First-principles data

1. ordered AuBr<sub>0.5</sub>I<sub>0.5</sub> (P4<sub>2</sub>cm): r²SCAN+D3(BJ) effective mass of electrons 0.50 m₀
2. Rb<sub>2</sub>VCl<sub>3</sub>F (Immm), uniaxially strained by +2.4% along [001]: hybrid DFT (HSE06) (remark: not the ground state) calculated E<sub>g</sub> 3.22 eV
3. delafossite LaCuO<sub>2</sub> (R-3m): DFT (r2SCAN) length of lattice vector a 3.853 Å, c-axis lattice parameter 16.89 Å, crystallographic density D<sub>x</sub> 5.380 g/cm³, mean nearest-neighbour (NN) spacing 1.958 Å [lab value: a = 3.833, c = 17.092 Å (delafossite)]
4. ordered SrCaMgSb<sub>1.5</sub>As<sub>0.5</sub> (Cm): hybrid DFT (HSE06) crystallographic density D<sub>x</sub> 4.023 g/cm³, mean nearest-neighbour (NN) spacing 2.930 Å, length of lattice vector a 17.67 Å, b-axis length 4.609 Å, c-axis lattice parameter 7.544 Å, ∠(a, c) of the conventional cell 90.35 °